First-principles data

orthorhombic CsPrCuTe3 (space group Cmcm), (132) face | r2SCAN+rVV10 | electron work function 4.57 eV
GdScRuB6 (space group Pbam) | r2SCAN | V/N 10.1 Å3/atom
orthorhombic Ca2FeOsO6 (space group Pna2_1) | r2SCAN+U with independent particles and r2SCAN+U's gap | polarization-dependent absorption edge shift 0.22 eV | ion-clamped dielectric constant within the independent-particle approximation (IPA) 7.00 | optical absorption coefficient α at 589 nm 20.84 per μm | maximum theoretical power conversion efficiency (PCE) of a solar absorber layer 50 nm thick 20.0 %
monoclinic Ba2La2Nd2Mg3HfTa2O18 (space group P2_1/c) | r2SCAN | bulk modulus B 146 GPa